DFT results

CrO5P (space group Pnma) was studied in HSE06+D3, where its calculated least direct gap equals 3.43 eV, its density equals 3.32 g/cm³ and its energy above competing phases equals 98 meV/atom.